First-principles data

compound & case & method & cell parameter a [Å] & c [Å] & average distance from the impurity site to the 3 nearest atoms [Å] & relative variation of the volume per atom [%] \\
\hline
beta-silicon nitride & O-for-N substitution (site 1 of 2), 1 in 24 & DFT-PBEsol & 7.588 & 2.950 & 1.801 & 0.372 \\